First-principles data

Crystal & Symmetry & Functional & Calculated band gap [eV] \\
\hline
Ni1 Sb3 Zr5 & #193 & r²SCAN & 0.00 \\
Ge1 Li4 O4 & #215 & HSE06 & 6.11 \\